Calculated properties

amorphous InGaZnO4, In atom (bonded to 6 O at 2.12 to 2.52 Å), non-defective cell, melt-quench realization 6 | r²SCAN (remark: such values missed their lab check, which had only other elements; a learned potential made the glass) | quadrupole coupling C_Q of ¹¹⁵In: -182 MHz | field-gradient asymmetry η: 0.52
O-precovered Ru(0001) (0.25 ML, hcp sites, 2×2), N atom (in FN; bonded to F, and to 3 Ru of the surface) of reacted NF3 (split into FN (on Ru) and 2 × F (on Ru)), areal coverage of 0.99 per square nanometer | r2SCAN ΔSCF on r2SCAN+rVV10 geometries (remark: its lab check passed, but had no case like this; other products may be lower) | core-level N 1s binding energy (from the Fermi level, calibrated to one measured line): 398.98 eV
Si(100)-(2×1), with one F on each dimer atom, one impact of a neutral 35 eV Ar atom, incident along the normal, on a line that passes 1.31 Å from Si 2.5 Å below the top and 0.63 Å from Si 3.9 Å below the top, slab at 0 K, depths below the host's highest atom, negative above it | r2SCAN molecular dynamics (remark: one trajectory, not a mean) | distance from the projectile to its nearest atom (at 1 fs): 3.23 Å | distance from the projectile to its nearest atom (at 6 fs): 2.77 Å | distance from the projectile to its nearest atom (at 11 fs): 2.40 Å | distance from the projectile to its nearest atom (at 16.1 fs): 2.18 Å | distance from the projectile to its nearest atom (at 21.2 fs): 2.19 Å | distance from the projectile to its nearest atom (at 26.3 fs): 2.44 Å
NH2-functionalized α-cristobalite SiO2(101) (4.9 groups/nm²), Si atom (in C3H9Si; bonded to 3 C, and to N of the surface) of the adsorbed product of the step N-H* + SiMe3(NMe2) → N-SiMe3* + HNMe2, areal coverage of 0.61 per square nanometer | r2SCAN ΔSCF on r2SCAN+rVV10 geometries (remark: its lab check passed, but had no case like this; one of several forms of this termination; the surface is metastable, as it has a lower form; the product may have lower forms) | core-level Si 2p3/2 binding energy (from the vacuum level of the adsorbate-free surface, calibrated to one measured line): 104.98 eV | core-level Si 2p3/2 binding-energy shift (relative to the substrate's own line): -2.04 eV | initial-state part of the Si 2p3/2 shift (relative to the substrate's own line): -1.64 eV | final-state (screening) part of the Si 2p3/2 shift (relative to the substrate's own line): -0.40 eV
aminated m-HfO2(001) (3.8 bridging NH2/nm², 3.8 bridging OH/nm²), etch step *Hf + *OH + HI(g) → *Hf-I + H2O(g) (HI turning OH into H2O), in-plane supercell area: 1.06 nm2 | r2SCAN+rVV10 (remark: the surface is metastable, as it has a lower form) | Hf-I distance at the transition state (a bond that the reaction forms): 4.07 Å | O-H distance at the transition state (a bond that the reaction forms): 1.37 Å | I-H distance at the transition state (a bond that the reaction breaks): 1.81 Å | O-Hf distance at the transition state (a bond that the reaction breaks, shorter of two): 2.20 Å | O-Hf distance at the transition state (a bond that the reaction breaks, longer of two): 2.28 Å | lower bound on the transition state's imaginary frequency: 379 cm-1
F adatom on Ir(211) precovered with 16.4 B atoms per nm², periodic surface cell of 1.09 square nanometres | optB88-vdW//rev-vdW-DF2 (remark: the same calculation in rev-vdW-DF2 missed its lab check on clean surfaces) | adsorption energy (negative if bound): -5.53 eV | change in adsorption energy from the clean surface (positive if weaker): -1.32 eV
tetragonal (P42/nmc) Hf0.5Zr0.5O2 with Cd on 9.38% of the cation sites and compensating vacancies on 4.69% of the O sites, stress-free, one quasi-random Zr15Hf14Cd3O61 cell | r²SCAN (remark: not checked against measurements; the tetragonal cell is distorted, and is tetragonal only on average; the cell is held, and may deform if free) | mean optical permittivity: 4.82
bond scission of adsorbed CH3C(C)N that gives CH3CC* and N* on molybdenum (321) | harmonic transition-state theory on r2SCAN+rVV10//rev-vdW-DF2 (remark: the same calculation in rev-vdW-DF2 missed its lab check on barriers) | log10 of the forward rate constant in s⁻¹ (200 °C): 3.5 | log10 of the forward rate constant in s⁻¹ (300 °C): 5.1 | log10 of the forward rate constant in s⁻¹ (400 °C): 6.3 | log10 of the backward rate constant in s⁻¹ (300 °C, per site at unit coverages): -3.8
clean TiN(100) surface, RuO4 adsorbed on a full inhibitor layer of thiophene (bound by thiophene → C4H3S* + ½ H2; 3.9 per nm²), less one molecule per cell,, 1.78 nm² periodic slab model | transition-state theory on r2SCAN+rVV10 (remark: not checked against measurements; its electronic state is in doubt; with estimated vibrations) | Arrhenius activation energy of molecular desorption (250 °C): 4.83 eV | log10 of the prefactor of molecular desorption in s⁻¹ (250 °C): 17.8 | log10 of the rate constant of molecular desorption in s⁻¹ (150 °C): -39.8 | log10 of the rate constant of molecular desorption in s⁻¹ (250 °C): -28.8 | log10 of the rate constant of molecular desorption in s⁻¹ (350 °C): -21.3
In cluster of 2 atoms on the hydroxylated α-Al2O3(0001) surface, with 15.3 bridging OH per nm², lowest-energy isomer identified, without surface reaction | r2SCAN+rVV10 (remark: this method missed its lab check) | binding energy per atom against isolated adatoms (positive if bound): 0.32 eV | energy to detach one atom as an isolated adatom: 0.64 eV | binding energy per atom against free atoms (positive if bound): 1.31 eV
conversion of aqueous [Hg(NH3)5]²⁺ to [Hg(NH3)6]²⁺ by uptake of one NH3 | ωB97M-V/SMD//B3LYP-D4 with 12 explicit outer waters (remark: this method missed its lab check; the method's mean absolute error on like measurements is 1.8 log units) | log10 of the binding constant at 25 °C: -2.0 | standard Gibbs energy of reaction at 25 °C: 11.6 kJ/mol
gas-phase reaction Rh(C2H4)2Cp → Rh(C2H4)2 + Cp | a collision-limit estimate on ωB97M(2)//PBE0-D3(BJ) with Lindemann falloff (remark: not checked against measurements; far from the other functionals) | log10 of an upper bound on the rate constant in s⁻¹ (300 °C, in 100 Pa of N2): -15.2
beta-silicon nitride [P6_3/m], gold at the silicon position, charge -2, spin 1/2, about C1 symmetry, nucleus: N with 2 Si at 1.65 Å and 1 Au at 2.04 Å, 2.04 Å from the atom with the most spin | PBEsol on HSE06 geometries | isotropic ¹⁴N hyperfine coupling a: 13.1 MHz | axial ¹⁴N hyperfine coupling b (A∥ = a + 2b): 4.17 MHz | quadrupole coupling eQVzz/h of ¹⁴N: -2.04 MHz | net spin on the atom (in its Voronoi cell): 0.090 electrons